When Au(100) [Fm-3m] on BaCO3(101) [Pnma], lattice match 2 is calculated with r²SCAN+rVV10 with HSE06 band edges (remark: this method failed a lab check: a barrier's change between two metals on one substrate), the n-type Schottky barrier is 3.61 eV and the p-type Schottky barrier is 2.66 eV.

When the Ca–CdSe(10-10) interface is calculated with r²SCAN with HSE06 band edges (remark: this method failed a lab check: a barrier's change between two contacts on one III–V crystal; this method failed a lab check: a barrier's change between two nitrides or other such compounds on Si or Ge), the n-type Schottky barrier is -0.422 eV and the p-type Schottky barrier is 1.84 eV.

We ran r²SCAN+rVV10 with HSE06 band edges on Pm-3m ScPt3(100) on P63mc BeO(10-10) (remark: this method failed a lab check: a barrier's change between two metals on one substrate) and found that its n-type Schottky barrier is 5.12 eV and its p-type Schottky barrier is 4.47 eV.

We ran r²SCAN with HSE06 band edges on the TaC–InAlAs2(001) interface (remark: this method failed a lab check: a barrier's change between two contacts on one III–V crystal; this method failed a lab check: a barrier's change between two nitrides or other such compounds on Si or Ge) and found that its n-type Schottky barrier is 0.612 eV and its p-type Schottky barrier is 0.748 eV.

When NiSi2(111) [Fm-3m] on Cu2O(111) [Pn-3m] is calculated with r²SCAN+rVV10 with HSE06 band edges (remark: this method failed a lab check: a barrier's change between two metals on one substrate), the n-type Schottky barrier is 0.831 eV and the p-type Schottky barrier is 1.12 eV.

We ran r²SCAN+rVV10 with HSE06 band edges on I41/amd YSi2(001) on P63mc BeO(10-10) (remark: this method failed a lab check: a barrier's change between two metals on one substrate) and found that its n-type Schottky barrier is 4.84 eV and its p-type Schottky barrier is 4.76 eV.

We ran r²SCAN with HSE06 band edges on Li on AlSb(001) (remark: this method failed a lab check: a barrier's change between two contacts on one III–V crystal; this method failed a lab check: a barrier's change between two nitrides or other such compounds on Si or Ge) and found that its n-type Schottky barrier is 0.105 eV and its p-type Schottky barrier is 1.47 eV.

When HfRu(111) [Pm-3m] on BaAgP(0001) [P63/mmc] is calculated with r²SCAN+rVV10 with HSE06 band edges (remark: this method failed a lab check: a barrier's change between two metals on one substrate), the n-type Schottky barrier is 0.529 eV and the p-type Schottky barrier is 0.205 eV.

When Al(111) [Fm-3m] on ThSiO4(100) [I41/amd] is calculated with r²SCAN+rVV10 with HSE06 band edges (remark: this method failed a lab check: a barrier's change between two metals on one substrate), the n-type Schottky barrier is 1.92 eV and the p-type Schottky barrier is 4.88 eV.

When Ag(110) [Fm-3m] on CaSnO3(100) [Pnma], lattice match 3 is calculated with r²SCAN+rVV10 with HSE06 band edges (remark: this method failed a lab check: a barrier's change between two metals on one substrate), the n-type Schottky barrier is 0.826 eV and the p-type Schottky barrier is 3.38 eV.

When monolayer MoSi2N4 on Ag(110) is calculated with r²SCAN+rVV10 with HSE06 band edges (remark: this method failed a lab check: a barrier's change between two contacts, against spectra), the n-type Schottky barrier is 0.0723 eV and the p-type Schottky barrier is 2.30 eV.

We ran r²SCAN+rVV10 with HSE06 band edges on Rh(110) [Fm-3m] on CdTe(110) [F-43m] (remark: this method failed a lab check: a barrier's change between two metals on one substrate) and found that its n-type Schottky barrier is 0.143 eV and its p-type Schottky barrier is 1.15 eV.